Simulation summary

Calculations on the product complex of the gas-phase ligand exchange Ru(CH2CHCH2)2(cod) + SiH2Cl2 → Ru(CH2CHCH2)(cod)Cl + SiH2ClCH2CHCH2 (singlet; cod: 1,5-cyclooctadiene) with ωB97X-D3(BJ) yield an entropy difference ΔS vs. free reactants (298 K, 1 bar) of -163.3 J/(mol K) and a Hirshfeld charge of the first reactant fragment of 0.27 e.

With HSE06 ΔSCF on r2SCAN+rVV10 geometries, we obtain for a Cl atom (bonded to Ge of the surface) of reacted Si2Cl6 (split into Cl5Si2 (on Ge) and Cl (on Ge)) on bare Ge(100), with buckled dimers (p(2×2)) (coverage 0.78 per nm²) (remark: its lab check passed, but had no case like this; other products may be lower) a binding energy E_b of the chlorine 2p3/2 level with respect to the vacuum level of the surface without adsorbates (calibrated to one measured line) of 203.06 eV.

With PBE0-D3(BJ) on r2SCAN+rVV10 geometries, we obtain for the reaction Ge-Se + H2 → Ge-H + H-Se of one molecule with one Ge-Se bond in non-crystalline GeSe (a single typical 2.52 Å bond between the attacked Ge (bound to 3 Se) and the leaving Se (bound to 2 Ge, bond angle 109°)) (remark: a learned potential made the glass) a computed E_g(Γ) before the molecule arrives of 1.99 eV and a computed Γ-point band gap of the supercell in the pre-reaction complex of 1.98 eV.

With DFT-r2SCAN, we obtain for the point defect Ni_Si in sinoite (Si2N2O) (net magnetization 3 μB (q = -1), 2 μB (q = -2)) (remark: such values missed their lab check) a FWHM at 0 K of the luminescence from electron capture by a centre of charge -1 of 0.54 eV and a spectral width of the emission at T = 0 K (h⁺ capture, initial q = -2) of 0.54 eV.

Calculations on Zn diffusion by exchange with a vacancy in Ti2N (P42/mnm) (substitutional on the Ti site, paired with V_Ti) with DFT-r2SCAN yield a local magnetic moment on Zn in the transition state of 0.01 Bohr magnetons, a transition-state relaxation volume of -1.1 Å3, a shortest Zn-N interatomic distance at the saddle point of 2.20 angstrom and a shortest Zn-Ti interatomic distance at the saddle point of 2.69 angstrom.

Calculations on the reaction Co(CO)3(NO)* → Co(CO)2(NO)* + CO* on Si-terminated CoSi2(111) precovered with 3.6 CO per nm² (1.12 nm² cell) with rev-vdW-DF2 (remark: this method missed its lab check on clean surfaces' barriers; it binds differently on the clean surface; the clean surface's value is doubtful) yield a transition-state destabilization relative to the clean surface, both energies referenced to the gas (positive = less stable) of -0.27 eV.

With DFT-r2SCAN, we obtain for Ni_i at the Ga core of the Lomer edge dislocation in GaP (F-43m) (Burgers vector 1/2⟨110⟩, line along ⟨110⟩, glide plane (001), core structure: 5/7 ring, one defect per 15.4 Å of line) (remark: the crystal between the cell's cores is strongly sheared) a distance between nickel and its closest atom in the bulk, charge 0 of 2.26 angstrom, a q_Löwdin(Ni), bulk, defect charge 0 of 0.52 e and a relaxation volume in the bulk, charge state 0 of 6.0 Å3.

Calculations on the W_Hf-Mg_Hf complex in HfZrO4 (Pc) (polar orthorhombic phase, Hf and Zr in alternate (001) planes, charge -1, spin 1/2, about C1 symmetry, nucleus: Zr with 7 O at 2.02 to 2.26 Å, 3.44 Å from the atom with the most spin) with PBEsol on HSE06 geometries (remark: hardly checked against measurements for such a metal; the isotropic part lacks core polarization) yield a ⁹¹Zr anisotropic hyperfine coupling constant b (A∥ = a + 2b) of 0.56 MHz.

With r2SCAN+rVV10, we obtain for a Hf atom (bonded to 4 Cl, and to N and O of the surface) of intact adsorbed HfCl4 on α-cristobalite SiO2(101) slab carrying 4.9 NH2 per nm² of surface (0.61 nm⁻² coverage) (remark: one of several forms of this termination; the surface is metastable, as it has a lower form) a shortest Hf-Cl bond distance of 2.32 angstrom, a distance from Hf to its farthest bonded Cl neighbor of 2.40 angstrom, a Hf–N bond length to the surface of 2.34 angstrom, a Hf–O bond length to the surface of 2.58 angstrom and a vertical position with respect to the top non-H surface atom prior to adsorption of 1.2 angstrom.

Calculations on P at the coincidence interface of Cu(111) with Al-terminated wurtzite AlN(0001) (most stable site, one solute atom per 0.72 nm², matched at 13:9 surface cells, rotated by 13.9°, AlN strained by -2.2% and -2.2%) with DFT-r2SCAN (remark: an idealized interface, with no sites tried inside the AlN) yield a d_min(P-Cu) at the P solute of 2.48 angstrom, a d_min(P-Al) at the P solute of 2.48 angstrom, a Bader partial charge of the P impurity atom of -0.98 e and a Voronoi volume of the P solute of 12.4 Å3.

With DFT-r2SCAN, we obtain for Mo on In's site next to N on O's site in bixbyite In2O3 (Ia-3) (charge +2, on the In site with 6 O at 2.13 to 2.23 Å, atom: O with 1 Mo at 1.90 Å and 3 In at 2.30 to 2.42 Å, 1.9 Å from the defect) a ground-state q_Bader(O) of -1.17 e and an O Bader charge variation ΔQ with respect to the perfect lattice of 0.12 e.

Calculations on the reaction Mo(CH2CHCH2)Cp(CO)2* → Mo(cyclo[CCHCHCHCH])(CH2CHCH2)(CO)2* + H* on Mo(110) precovered with 9.1 CO per nm² (lateral cell area: 1.75 nm²) with rev-vdW-DF2 (remark: the barrier may be far too high, as the path may not begin at the reactant's lowest pose) yield a C-H separation at the saddle point for the dissociating bond of 1.38 angstrom, a rigid-slab imaginary frequency at the first-order saddle point, given as a positive number of 764 cm-1, a net Bader charge on the adsorbate in the activated complex of -1.46 e and a ZPE correction to the forward barrier of -0.15 eV.

With DFT-HSE06, we obtain for S on Si's site near the interface of pseudomorphic Si0.75Ge0.25 on Si(001) (2.1 Å into the Si from interface 1, at a site bonded to 4 Si) (remark: one site in one model; this method missed its lab check; includes rebonding) a vertical charge transition level above the Si0.75Ge0.25 VBM (charge +2 → +1) of 0.31 eV, a Franck-Condon shift in the final state of the +2 → +1 charge transition of 0.09 eV, a vertical charge transition level above the Si0.75Ge0.25 VBM (charge +1 → +2) of -0.02 eV, a Franck-Condon shift in the final state of the +1 → +2 charge transition of 0.24 eV and a mass-weighted structural difference between the equilibrium geometries in charge states +2 and +1 of 2.8 amu^½ Å.

With ωB97M-V/SMD//B3LYP-D4, we obtain for the second TS of aqueous Si–O bond scission by the HF/H3O⁺ pair in Si(OH)3-OSi(OSiH3)3 (a molecular model of SiO2) (3 further explicit waters, etchant at 1 mol/L, its parts already together, associative path; at this point: H transfer) a bond order (Wiberg) of the Si–O linkage to the departing fragment of 0.42, a central Si atomic charge (IAO) of 1.93 e and an IAO partial charge of the leaving oxygen atom of -0.91 e.

With RPBE, we obtain for diffusion of the pair of substitutional Ta and a vacancy on Si sites along the (112)[1-10] symmetric tilt grain boundary in C11b MoSi2 (remark: not checked against measurements) a migration energy barrier in the [1-10] direction of 3.40 eV, a migration energy barrier in the [11-1] direction of 4.65 eV, a migration barrier along the easiest direction, referenced to bulk of 2.25 eV and a migration barrier in the easiest direction minus the bulk's, plus the segregation energy of -0.30 eV.

With DD-r2SCAN, we obtain for the point defect Ge_Y in cubic Y2O3 (Y site with O coordination number 6 and average bond distance 2.28 Å, supercell moment 0 μB for charge +1, 1 μB for charge 0) (remark: one charge is never the lowest (negative U); such values missed their lab check) a Franck-Condon photoionization energy for electron release from charge 0 of 4.51 eV.

With RPBE on rescaled r2SCAN geometries, we obtain for a pair of nitrogen and oxygen interstitials in Al (Fm-3m) (pair at 3.24 Å in a cell of 108 lattice sites, no bridging host atoms, 4 Al in the first shell of N, 4 in that of O) (remark: not checked against measurements; the interaction reaches far, so further shells and periodic images may matter) a pair binding energy (positive when binding is favorable) of 0.071 eV.

Calculations on Ir(C5H7O2)3 adsorbed on B-modified Ir(211) (2.2 B adatoms per nm²) (1.82 nm² cell, acac: acetylacetonate) with rev-vdW-DF2 yield a q_ads (Bader) of 0.10 e, a Δφ on adsorption of -1.72 eV and a top harmonic vibrational frequency of the adsorbed species of 3111 cm-1.

Calculations on wurtzite AlN with Ca on 8.33% of the cation sites and Zr on 8.33% of the cation sites ((0001) film at +3% biaxial strain, one quasi-random Al40Ca4Zr4N48 cell, uniform polarization reversal through the layered hexagonal structure) with r2SCAN+rVV10 (remark: not checked against measurements) yield a barrier height for polarization switching of 181.8 meV per formula unit, an energy of the switched state referenced to the as-built state, dopants staying on the same sites of 8.8 meV per formula unit and a half of the polarisation reversal 2P_s along the c-axis of 105.5 μC cm⁻².

With r2SCAN ΔSCF on r2SCAN+rVV10 geometries, we obtain for a C atom (bonded to H and 2 C, and to W of the surface; one of 2 alike) of intact adsorbed benzotriazole on bare W(110) (coverage 0.88 per nm²) (remark: its lab check passed, but had no case like this) a binding energy of the C 1s photoemission line (zero at the Fermi level, calibrated using one measured line) of 284.03 eV.

Calculations on the N_O-La_Zr complex in ZrSiO4 (I41/amd) (defect charge 0, total spin 1, approximate point group Cs) with DFT-HSE06 (remark: such values missed their lab check; the ground state is unsure; not corrected for spin contamination) yield a D_SS of 45452 MHz and a magnitude of the spin-spin contribution to the fine-structure parameter E of 331 MHz.

Calculations on the point defect Pd_C in cubic diamond (C) (net magnetization 2 μB (q = 0), 3 μB (q = -1)) with HISS (remark: the spin is unsure; such values missed their lab check) yield an energy released on relaxing charge state 0 from the equilibrium geometry of charge state -1 to its own of 0.24 eV, a mean number of phonons emitted (Huang–Rhys factor) on relaxing in charge state 0 from the charge -1 geometry of 5.7, an effective phonon energy ħΩ in charge state 0, along the 0/-1 configuration coordinate of 41 meV, an energy released on relaxing charge state -1 from the equilibrium geometry of charge state 0 to its own of 0.22 eV, a mean number of phonons emitted (Huang–Rhys factor) on relaxing in charge state -1 from the charge 0 geometry of 5.6 and an effective phonon energy ħΩ in charge state -1, along the 0/-1 configuration coordinate of 39 meV.

With HSE06 on r2SCAN geometries, we obtain for an O atom (bonded to 3 Ga; 2.63 Å from the defect) at interstitial H (charge -1; as H on metal; nearest metals Zn at 1.6 Å, Ga at 1.8 Å, Ga at 2.4 Å, Ga at 2.8 Å and Ga at 2.9 Å) in non-crystalline In–Ga–Zn oxide with [In]:[Ga]:[Zn] = 1:4:1 (remark: such values missed their lab check; a learned potential made the glass; usually not the lowest form at this charge; includes a lasting rearrangement of the glass) a ¹⁷O C_Q of 6.55 MHz.

With LAK on r2SCAN geometries, we obtain for cubic SrTiO3 (Pm-3m) with Cl on 2.08% of the O sites (1.0×10²¹ cm⁻³) (periodic array of neutral dopants, at the undoped r2SCAN lattice, no spin-orbit coupling) (remark: the same calculation in HSE06 missed its lab check; forms that distort the whole host were lower) a computed energy gap change of the dopant-free host with an equal number of excess electrons in a homogeneous neutralizing background of 0.090 eV, an optical effective mass of the undoped host with the same number of electrons added in a jellium background of 0.772 m_e and a bare plasma frequency ω_p of the dopant-free host with equally many electrons in jellium of 1.37 eV.

Calculations on Zr solute at the Mo(110)∥BLG coincidence-lattice interface (one solute in every 1.12 nm², 16:22 surface cells coincident, 6.2° twist, graphene lattice strained by -0.1% and -2.6%) with rev-vdW-DF2 (remark: the same calculation in r2SCAN missed its lab check; an idealized interface, with no sites tried inside the graphene) yield a segregation-induced change in the ideal work of separation per solute atom left on the graphene side (Rice-Wang, negative = embrittling) of 6.08 eV.

Calculations on the point defect Hg_Al in α-Al2O3 (net magnetization 0 μB (q = -1), 1 μB (q = -2)) with HISS + one-dimensional multiphonon theory with HSE06 coupling (remark: such values missed their lab check badly, and real capture can be far faster) yield an electron trapping cross-section at 300 K, direct multiphonon mechanism, trap charge -1 before capture of 1.5e-15 cm².

Calculations on interstitial F in Nb (Im-3m) (most stable site, F next to 6 Nb, F taken from F2 gas) with DFT-r2SCAN (remark: not checked against measurements) yield a heat of solution without zero-point correction of -2.35 eV and a ZPE-corrected solution energy of -2.32 eV.

Calculations on a Ga atom (bonded to 4 O; 3.42 Å from the defect) at an O vacancy (charge +2; the missing O was bonded to 1 Ga and 3 Zn; nearest metals Zn at 2.4 Å, Zn at 2.5 Å, Zn at 2.6 Å, Ga at 2.7 Å and In at 3.1 Å) in non-crystalline In–Ga–Zn oxide with [In]:[Ga]:[Zn] = 3:2:1 with LAK on r2SCAN geometries (remark: such values missed their lab check; a learned potential made the glass) yield a gallium-71 quadrupolar coupling C_Q of 20.9 MHz.

With rev-vdW-DF2, we obtain for adsorbed CH2CO on Ni–Si-terminated NiSi(010) (lattice constants ordered b < a < c) (remark: this method missed its lab check on binding energies) a harmonic Gibbs free energy of adsorption at 10 Pa and 200 °C of -1.13 eV, a harmonic Gibbs free energy of adsorption at 10 Pa and 300 °C of -0.84 eV and a harmonic Gibbs free energy of adsorption at 10 Pa and 400 °C of -0.56 eV.

Calculations on the gas-phase oxidative addition of N2H4 to MoI4 to form Mo(NH2)2I4 with CCSD(T)//ωB97X-D3(BJ) (remark: the same calculation in ωB97M-V missed its lab check on transition metals' reaction enthalpies) yield a ΔH_rxn at 298 K of -76.1 kJ mol⁻¹.

Calculations on the reaction Al(CH3)* + H* → Al* + CH4* on Al-terminated D023-ZrAl3(110) with rev-vdW-DF2 yield an Al-C separation at the saddle point for the dissociating bond of 2.18 angstrom, a carbon-hydrogen distance in the activated complex (bond being formed) of 1.45 angstrom, a rigid-slab imaginary frequency at the first-order saddle point, given as a positive number of 1342 cm-1, a net Bader charge on the adsorbate in the activated complex of -0.34 e and a ZPE correction to the forward barrier of -0.02 eV.

With LAK on r2SCAN geometries, we obtain for an O atom (bonded to 1 In and 2 Ga; 3.44 Å from the defect) at an O vacancy holding one H (charge +1; as H on metal; the missing O was bonded to 3 In; nearest metals In at 2.0 Å, In at 2.1 Å, In at 2.4 Å, Ga at 3.1 Å and Zn at 3.3 Å) in non-crystalline In–Ga–Zn oxide with [In]:[Ga]:[Zn] = 2:3:1 (remark: such values missed their lab check; a learned potential made the glass) a ¹⁷O C_Q of 3.96 MHz.